DFT results

crystal	case	functional	density of states within about 0.2 eV of the Fermi level [states/eV per atom]
MgB2	(10-11)-cut slab, roughly 11 Å in thickness, outermost Mg sites occupied by Au	GGA-PBEsol	0.175